Tl6CoCl8 in R-3m
functional: r2SCAN+U+rVV10
absolute value of the spin moment μ_S at the Co site (SOC included): 2.70 μB
net spin moment with SOC: 3.00 μB per formula unit